{"compound": "corundum (Al2O3)", "system": "Mg_{Al}–Mg_{Al}, charge -1, spin 1/2, about C1 symmetry, nucleus: Mg with 6 O at 1.91 to 2.29 Å, part of the defect, 2.29 Å from the atom with the most spin", "method": "PBEsol on HSE06 geometries", "remark": "the isotropic part lacks core polarization", "isotropic hyperfine constant a(²⁵Mg) [MHz]": 1.23, "²⁵Mg axial hyperfine parameter b (A∥ = a + 2b) [MHz]": -0.30}